crystal, symmetry, system, method, result
tetragonal GaTaSb, "P4/nmm, tetragonal", (001) face, PBEsol, WF 4.6 eV
triclinic Hf12O23, "P1, triclinic", -, r2SCAN, volume 12 A^3/atom
Eu4MgC3P2, C2, -, r2SCAN, formation energy -0.7 eV per atom
monoclinic Ni3CoGe4, "Pm, monoclinic", -, r2SCAN, calculated Eg 0.0 eV
TiTaFeCoAs2, Pmn21, "(100) surface, no spin", r2SCAN, specific surface energy 2.3 J/m2
monoclinic CrTmO4Cl, "C2/m, monoclinic", -, r2SCAN, formation energy -2.6 eV per atom
triclinic Co4(H2PO3)(H3PO2)(H2PO2)2Cl5·3H2O, "P1, triclinic", -, r2SCAN+U+rVV10, volume 12 A^3/atom
CuPt-type GaInP2, -, carriers: electrons, "full matrix elements in PBEsol, on HSE06's bands", μn computed using full matrix elements 3000 cm²/(V s)